| Crystal | Space group | System | Method | Remark | Defect formation energy [eV] |
|---|---|---|---|---|---|
| trigonal Mo3Se3Te5V | P3m1, #156 | neutral antisite vanadium on the Se sublattice (site 1 of 3), 36-atom cell, from the pure elements | rVV10 | doubtful | 3.2 |
| trigonal GaGeLa | P3m1, #156 | neutral Va_Ge, 24-atom cell, from the pure elements | r²SCAN | - | 1.9 |
| trigonal Hf3N6TaZr2 | P3m1, #156 | neutral Va_Hf (site 3 of 3), 48-atom cell, from the pure elements | r2SCAN+rVV10 | - | 2.7 |
| SnSi5C2Ge4 | P1 | neutral Sn-on-Ge antisite (site 2 of 4), 24-atom cell, from the pure elements | GGA-PBEsol | doubtful: the cells may differ in a second way, such as a distortion that only some of them made, so their differences needn't come from the stated change | 0.5 |
| monoclinic AlAs3Ga5Sb3 | Pm, #6 | neutral Al_Ga (site 5 of 5), 24-atom cell, from the pure elements | HSE | doubtful: it includes the strain energy of another functional's geometry | -0.2 |
| tetragonal Mg2Si (magnesium silicide) | P4/nmm, #129 | neutral Va_Si, 24-atom cell, Mg-rich | mBEEF | doubtful: it includes the strain energy of another functional's geometry | 0.9 |
| rhombohedral AsHf | R3m, #160 | neutral C_i, 28-atom cell, Hf-rich | optB88-vdW | doubtful: it includes the strain energy of another functional's geometry | 2.7 |
| tetragonal HfSb2 (hafnium diantimonide) | P4/nmm, #129 | neutral Va_Hf, 24-atom cell, Sb-rich | GGA-PBEsol | - | 1.2 |